{"compound": "gaseous SnF2Cl2", "system": "name: dichlorodifluorotin", "method": "ωB97M-V//ωB97X-D3(BJ)", "Cl 3p character of the excess-electron orbital in the relaxed anion [%]": 39, "Sn 5s character of the excess-electron orbital in the relaxed anion [%]": 37, "Sn 5p character of the excess-electron orbital in the relaxed anion [%]": 12, "F 2p character of the excess-electron orbital in the relaxed anion [%]": 7, "rms radius of the added electron's orbital at the anion equilibrium geometry [angstrom]": 2.2}
{"compound": "gaseous GeCl3(StBu)", "system": "name: (tert-butanethiolato)trichlorogermane", "method": "ωB97M-V//ωB97X-D3(BJ)", "Cl 3p character of the excess-electron orbital in the relaxed anion [%]": 41, "Ge 4s character of the excess-electron orbital in the relaxed anion [%]": 28, "Ge 4p character of the excess-electron orbital in the relaxed anion [%]": 15, "S 3p character of the excess-electron orbital in the relaxed anion [%]": 11, "rms radius of the added electron's orbital at the anion equilibrium geometry [angstrom]": 2.3}
{"compound": "gaseous Ge(CH2SiMe3)Cl3", "system": "name: trichloro(trimethylsilylmethyl)germane", "method": "ωB97M-V//ωB97X-D3(BJ)", "Cl 3p character of the excess-electron orbital in the relaxed anion [%]": 41, "Ge 4s character of the excess-electron orbital in the relaxed anion [%]": 26, "Ge 4p character of the excess-electron orbital in the relaxed anion [%]": 22, "C 2p character of the excess-electron orbital in the relaxed anion [%]": 5, "rms radius of the added electron's orbital at the anion equilibrium geometry [angstrom]": 2.2}